Calculated properties

harmonic transition-state theory on rev-vdW-DF2 gives the surface reaction cyclo[CH(SiCl2)CHCHCHCH](ads) → cyclo[CH(SiCl)CHCHCHCH](ads) + Cl(ads) on NiSi(111) with mixed Ni/Si termination (remark: this method missed its lab check on barriers) a log10(k_1/s⁻¹), forward step, T = 200 °C of 10.8, a log10(k_1/s⁻¹), forward step, T = 300 °C of 11.3, a log10(k_1/s⁻¹), forward step, T = 400 °C of 11.6 and a log10 of the reverse rate coefficient in s⁻¹ per surface site at 300 °C, for unit coverages of the reacting species of 9.1.
RPBE//r2SCAN+rVV10 predicts that the reaction HCl(g) → HCl(surface, split or whole) on (100)-(2×1) Si0.5Ge0.5 with a single H on each dimer atom, having adsorbed 2.4 HCl per nm² (1.23 nm² supercell) (remark: r2SCAN+rVV10 missed its lab check on metals; a rebuilt layer, which a real surface needn't reach; one random arrangement of the alloy) has an integral reaction energy at this coverage, averaged from zero coverage of -0.46 eV and a mean ΔE_rxn from 1.6 nm⁻² up to this coverage of -0.50 eV.
r2SCAN+rVV10 predicts that a (10-10)-cut slab of B4 (wurtzite, P63mc) AlN with 3 cationic layers and vacuum on both sides (before adsorption) (remark: not checked against measurements; it may have no barrier to the lower form; only metastable) has a film-center polar displacement along the bulk polar direction divided by the bulk polar displacement of 107 %, a magnitude of the in-plane cation–anion polar displacement at the film center of 0.631 Å and a magnitude of the out-of-plane cation off-centering relative to the anions at the slab center of 0.000 Å.
ωB97M-V without VV10//ωB97X-D3(BJ) predicts that gaseous FeCl2(CO)4 (name: tetracarbonyldichloroiron) has an electric dipole moment of 0.00 D.
r2SCAN+rVV10 gives the band of the bend of OH bonded to three Mg (the lower in wavenumber of 2 such; 2 modes per cell) at the reacting site after the step O-H* + HfCl4 → O-HfCl3* + HCl on hydroxylated MgO(111), with 13.1 bridging OH per nm² (0.9 nm² surface cell) (remark: not checked against measurements; the product may have lower forms; less sure, as it couples to atoms that were held) an out-of-plane IR intensity per cell of 6.2 km/mol.
PBEsol on rescaled r2SCAN geometries (VASP) predicts that Ti_Al at the (111) intrinsic stacking fault in aluminum antimonide in F-43m (+1 charge state, referenced to the corresponding bulk site on the energetically favored side of the polar fault) (remark: not checked against measurements; uncertain by about 0.005 eV from the potential step across the fault) has a site energy at 0.5 Å from the fault center toward the cation face (hexagonal stacking) of -0.054 eV and a segregation energy E_seg (negative if favourable) in locally hexagonal stacking, 3.1 Å from the fault centre on the anion-face side of -0.047 eV.
PBE0-D3(BJ)//ωB97X-D3(BJ) predicts that the gas-phase dissociative ionization e⁻ + AlMeCl2 → AlCl2⁺ + CH3 + 2 e⁻ (remark: not checked against measurements) has a minimum energy thermochemically required for the reaction at 0 K of 11.37 eV.
ωB97M-V/SMD//B3LYP-D4 gives the third intermediate in the aqueous cleavage of the Si-N bond of Si(NH2)3-NHSiH3 (a cluster model of silicon nitride) by HF2⁻ with NH4⁺ (3 further explicit waters, etchant at 1 mol/L, its parts already together, associative path; at this point: adduct) a WBI(Si–N_leaving) of 0.39, an IAO atomic charge at the Si centre of 1.76 e, a q_IAO(leaving N) of -0.96 e and a WBI of the newly formed Si–F bond of 0.48.
RPBE//rev-vdW-DF2 predicts that CH2N* dissociation to HCN* + H* on the HfN(100) surface exposing both Hf and N (remark: the program warned about an electronic state) has an activation energy (E_a) relative to the adsorbed reactant state of 0.89 eV.
ωB97M-V//ωB97X-D3(BJ) predicts that the gas-phase dissociation nBuSH⁺ → nBu⁺ (rearranged) + SH (parent molecule: 1-butanethiol) (remark: not checked against measurements) has a dissociation energy D_0 of 1.15 eV.
transition-state theory on rev-vdW-DF2//r2SCAN+rVV10 predicts that the reaction [C5HF6O2]* + MoCl5 → Cl* + [C5HF6O2]MoCl4 at a full inhibitor layer of hexafluoroacetylacetone (enol) (bound by Hhfac + NH2* → C5HO2F6* + NH3; 1.7 per nm²), less one molecule per cell, on amorphous Si3N4 with 4.3 NH2 and 4.3 NH per 100 Å² of surface (A = 1.16 nm², P = 10 Pa) (remark: not checked against measurements; a higher saddle may lie on the way; its edge-sharing tetrahedra may be unusually reactive; one patch of a glass that a learned potential made; other bonds change too; the slab has a lower form; with estimated vibrations) has a decadic logarithm of the rate coefficient in s⁻¹ for reaction out of the adsorbed state at 400 °C of -2.1.
HSE06 on r2SCAN geometries gives an In atom (neighbours O at 2.07, 2.19, 2.25, 2.26 and 2.59 Å; H at 1.84 Å; nearest metal In at 3.23 Å; 1.84 Å from the defect) at an O vacancy holding two H (charge 0; as two H on metals; the missing O was bonded to 4 In; nearest metals In at 2.0 Å, In at 2.1 Å, In at 2.9 Å, In at 3.2 Å and In at 3.6 Å) in amorphous In2O3 (remark: such values missed their lab check, which had only other elements; a learned potential made the glass; the structure isn't a minimum in HSE06) a ¹¹⁵In NMR quadrupolar coupling parameter C_Q of 349 MHz and a quadrupole asymmetry parameter η of 0.34.
HSE06 on r2SCAN geometries gives an O atom (bonded to 1 In, 1 Ga and 2 Zn; 3.61 Å from the defect) at an O vacancy (charge 0; the missing O was bonded to 1 In and 3 Zn; nearest metals In at 1.6 Å, Zn at 1.8 Å, Zn at 2.2 Å, Zn at 2.6 Å and In at 3.2 Å) in amorphous InGaZnO4 (remark: such values missed their lab check; a learned potential made the glass) a C_Q(¹⁷O) of -3.16 MHz.
LC-ωPBE-D3(BJ)/SMD//B3LYP-D4 gives the aqueous cleavage of the Si-N bond of Si(OSi(OH)3)(OH)2-NHSiH3 (a cluster model of nitride with silica on it) by OH⁻ (3 additional explicit H₂O, etchant at 1 mol L⁻¹, associative reaction path) (remark: this method missed its lab check; the change with temperature is unreliable; ωB97M-V's Si-N barriers are far below those from measured etch rates) a log10 k (Eyring, per bond, k in s⁻¹, 80 °C, 1 M etchant) of 3.7.
RPBE gives S substituting for Al at the Σ3 (111)[1-10] symmetric tilt grain boundary in IrAl with the CsCl structure (one solute per 0.62 nm² of boundary area) (remark: not checked against measurements; the fracture surfaces are metastable) a Rice-Wang change in work of separation per solute atom, solute left in its as-cleaved position (negative if embrittling) of -2.21 eV.
ωB97M-V//ωB97X-D3(BJ) gives the gas-phase electron-impact dissociative ionization e + RhCl(PF3)2 → Rh(PF3)2⁺ + Cl + 2e (remark: not checked against measurements) a minimum energy thermochemically required for the reaction at 0 K of 11.14 eV.
r2SCAN+rVV10//rev-vdW-DF2 predicts that atomic H adsorbed on Ru(0001) precovered with 2.5 chd per nm² (1.59 nm² cell, chd: 1,3-cyclohexadiene) (remark: the same calculation in rev-vdW-DF2 missed its lab check on clean surfaces) has an E_f [reference species: H2(g)] of -0.59 eV.
ωB97M-V//ωB97X-D3(BJ) predicts that the reactant complex of the gas-phase reaction Ru(tmm)(CO)2 + Si(OH)(CH3)(OSiH3)2 → RuH(OSi(CH3)(OSiH3)2)(tmm)(CO)2 (singlet; second reactant: a molecular model of a silanol beside a methyl; surface modeled: a low-k organosilicate; tmm: trimethylenemethane) (remark: not checked against measurements) has an enthalpy at 298 K with respect to the infinitely separated reactants of -129.4 kJ mol⁻¹.
HSE06 on r2SCAN geometries predicts that a Ga atom (bonded to 4 O; 3.05 Å from the defect) at an O vacancy holding one H (charge -1; as H on metal; the missing O was bonded to 3 Ga; nearest metals Ga at 1.6 Å, In at 1.8 Å, Ga at 2.1 Å, Ga at 3.1 Å and Ga at 3.4 Å) in indium gallium oxide (amorphous, 1 In per 5 Ga) (remark: such values missed their lab check; a learned potential made the glass; metals trap two of the electrons, and in HSE06 such forms are almost never as stable as charge +1) has a C_Q(⁷¹Ga) of -24.9 MHz.
optB88-vdW//r2SCAN+rVV10 gives the reaction OctSH → C8H17S* + H* (by S-H scission, opening one of the surface's Si-O bonds; OctSH = 1-octanethiol) on amorphous SiO2 with 4.1 OH per nm² (2.90 nm² cell) (remark: not checked against measurements; one patch of a glass that a learned potential made; the slab has a lower form) an energy of the adsorbed products relative to the separated reactants, with surface annealing of -0.49 eV.
r2SCAN+rVV10 predicts that SiH3(NMe2) adsorbed on fluorinated rutile TiO2(110), with 5.2 terminal F and 5.2 bridging F per nm² (intact molecule, surface coverage 0.87 nm^-2) (remark: the gap nearly closes, so it's sensitive to the cell and method; the surface is metastable, as it has a lower form; at best metastable, as a reacted form is lower in r2SCAN+rVV10) has an energy cost of deforming the surface to its adsorbed geometry of 0.15 eV, an adsorbate distortion energy of 0.08 eV, an interaction energy (E_int) of the distorted fragments, adsorbate and surface of -0.95 eV and a nonlocal correlation contribution to the adsorption energy (dispersion) of -0.31 eV.
r2SCAN predicts that indium in I4/mmm (body-centred tetragonal structure, in tension along [110], other stresses relaxed) (remark: in r2SCAN the structure is unstable, or nearly so, even before it's strained; past the peak, where the crystal may have given way) has a lateral strain ε_lat normal to the plane containing the load axis and [001] at 2.8% longitudinal tensile strain of 0.2 %.
B2GP-PLYP-D3(BJ)//ωB97X-D3(BJ) predicts that the gas-phase ion-pair formation e⁻ + InCpMe → InMe⁺ + Cp⁻ + e⁻ (remark: not checked against measurements) has a minimum energy thermochemically required for the reaction at 0 K of 6.74 eV.
transition-state theory on r2SCAN+rVV10 gives the reaction [C2H5O]* + Hf(NMe2)4 → NMe2* + [C2H5O]Hf(NMe2)3 (Hf(NMe2)4 = tetrakis(dimethylamido)hafnium) at a full inhibitor layer of ethanol (bound by EtOH + OH* → C2H5O* + H2O; 5.4 per nm²) on amorphous Al2O3 with 7.2 OH/nm² (A = 1.11 nm², P = 10 Pa) (remark: not checked against measurements; from a constrained structure, not a true saddle; one patch of a glass that a learned potential made; the products lie above the transition state; the slab has a lower form; with estimated vibrations) an Arrhenius activation energy E_a with the adsorbed state as initial state, T = 250 °C of 1.10 eV, a log10 of the prefactor of the reaction from the adsorbed state in s⁻¹ at 250 °C of 9.9, a decadic logarithm of the rate coefficient in s⁻¹ for reaction out of the adsorbed state at 250 °C of -0.7 and a log10 of the reaction probability per impingement at T = 250 °C of -13.0.
rev-vdW-DF2 gives the reaction Mo(N(CH3)2)4* → Mo(N(CH3)2)3* + N(CH3)2* on Si-terminated tetragonal MoSi2(112) (remark: this method missed its lab check; the path may rise further; the barrier may be too low, as DFT didn't follow the whole path; only an estimate, as no saddle converged) an activation energy (E_a) relative to the adsorbed reactant state of 0.43 eV and an energy of the activated complex relative to the reactant in the gas phase of -1.28 eV.
r2SCAN+rVV10//rev-vdW-DF2 predicts that CH4 adsorbed on Al-terminated γ-TiAl(110) (remark: the same calculation in rev-vdW-DF2 missed its lab check; the slab's lower magnetic state isn't used) has an adsorption energy E_ads (negative = bound) of -0.11 eV.
optB88-vdW//r2SCAN+rVV10 predicts that the reaction O-H* + Ru(tmm)(CO)3 → O-Ru(CO)3(tmm·H)* (Ru(tmm)(CO)3 = tricarbonyl(trimethylenemethane)ruthenium) at a full inhibitor layer of (dimethylamino)trimethylsilane (bound by SiMe3(NMe2) + H* → SiC3H9* + C2H7N; 2.5 per nm²) on amorphous HfO2 with 6.7 OH/nm² (surface cell area 1.19 nm²) (remark: not checked against measurements; from a constrained structure, not a true saddle; one patch of a glass that a learned potential made) has a transition-state energy referenced to the reactants at infinite separation of 1.32 eV, a reaction barrier from the adsorbed state of 2.21 eV and an inhibitor-induced shift in transition-state energy (inhibited minus uninhibited surface, each at its best site) of 1.06 eV.
transition-state theory on RPBE with r2SCAN+rVV10's prefactor gives the Cu monomer on a monolayer of Au strained pseudomorphically to W(110) (remark: not checked against measurements; the added element's arrangement is assumed) a site-to-site jump frequency per path along the easiest direction at 25 °C of 7.7e+07 s⁻¹, a site-to-site jump frequency per path along the easiest direction at 100 °C of 6e+08 s⁻¹, a site-to-site jump frequency per path along the easiest direction at 250 °C of 6.2e+09 s⁻¹ and a site-to-site jump frequency per path along the easiest direction at 400 °C of 2.3e+10 s⁻¹.
PBE0-D3(BJ) gives the gas-phase reaction WEtF5 → WF5 + Et a bond dissociation enthalpy (BDE) at 298 K of 188.3 kJ mol⁻¹ and an entropy change of the reaction at 298 K and 1 bar of 204 J/(mol K).
CCSD(T)//ωB97X-D3(BJ) gives the gas-phase dissociative electron attachment e⁻ + GaMe2(OH2) → GaMe(OH2)⁻ (as loosely held pieces) + CH3 (remark: not checked against measurements) a minimum energy thermochemically required for the reaction at 0 K of 1.41 eV.
PBEsol (partly with r2SCAN force constants) + T-matrix and Boltzmann transport predicts that Si_{P} in cubic gallium(III) phosphide (q = -1, n_def = 1 × 10²⁰ cm⁻³, no scattering by free carriers) (remark: the same calculation in r2SCAN missed its lab check on dopants that give free carriers) has an average defect scattering rate of 0.5 THz phonons from mass contrast alone of 1.9e-05 ns⁻¹, an average defect scattering rate of 1 THz phonons from mass contrast alone of 0.00033 ns⁻¹, an average defect scattering rate of 1.5 THz phonons from mass contrast alone of 0.0020 ns⁻¹, an average defect scattering rate of 2 THz phonons from mass contrast alone of 0.0095 ns⁻¹ and an average defect scattering rate of 3 THz phonons from mass contrast alone of 0.081 ns⁻¹.
harmonic transition-state theory on rev-vdW-DF2 predicts that the decomposition of surface-bound CH3C(CH2)(CH3)N to surface-bound CH3C(CH3)N and CH2 on silicon-terminated TaSi2(10-12) (remark: this method missed its lab check on barriers; the barrier may be far too high, as the path may not begin at the reactant's lowest pose) has a log10(k_1/s⁻¹), forward step, T = 200 °C of -0.3, a log10(k_1/s⁻¹), forward step, T = 300 °C of 2.2 and a log10(k_1/s⁻¹), forward step, T = 400 °C of 3.9.